| crystal | system | functional | remark | C–H bond length [Å] | C–Si bond length to the adsorbate [Å] |
|---|---|---|---|---|---|
| low-cristobalite SiO2 (101) facet carrying trimethylsilyloxy groups at 2.4/nm² and OH at 2.4/nm² | surface C atom (bonded to 3 H, and to Si of the adsorbate; 2.0 Å below the adsorbate-free surface's top heavy atom) beside reacted SiF2 (turned into CH3F2Si (with CH3 from the slab, on Si)), coverage 0.61 × 10¹⁴ cm⁻² | r²SCAN+rVV10 | one of several forms of this termination; other products may be lower | 1.09 | 1.84 |